* IrPSe in #14: r²SCAN mean atomic volume 17.1 Å^3/atom
* CLaNi in #131: r²SCAN electronic DOS at the Fermi energy 0.37 per eV per atom
* BiInZn in #216: r2SCAN+rVV10 λ at the reflectance dip 420 nm, reflectivity at the bottom of the spectral dip 61 %
* CrMnPt₆ in #187: r²SCAN largest spin magnetic moment in an atom-centered sphere 4.10 μB